First-principles data

Compound  Symmetry  Case  Method  Remark  Result
Mn2Ga2Si  P-3m1  (10-10) surface, 10.4 Å film  rMS-RPBEl  doubtful: it includes the strain energy of another functional's geometry  γ_surf 1.52 J/m2
Sc₃TiIr₄  P4/mmm  (110) slab, 8.7 Å film  hybrid DFT (HSE06)  -  calculated electronic band gap 0.00 eV